Computed values

reduced-density amorphous InGaZnO$_4$ (ρ = 5.24 g cm⁻³), Ga atom (with a share of the trapped electrons; neighbours O at 1.85, 1.85 and 1.87 Å; nearest metal Zn at 2.55 Å; 1.63 Å from the defect) at an O vacancy (charge 0; the missing O was bonded to 1 Ga and 2 Zn; nearest metals Zn at 1.4 Å, Zn at 1.6 Å, Ga at 1.6 Å, Zn at 3.5 Å and Ga at 3.6 Å) / LAK on r2SCAN geometries (remark: such values missed their lab check; a learned potential made the glass) / gallium-71 quadrupolar coupling C_Q: 9.8 MHz / electric field gradient asymmetry parameter: 0.41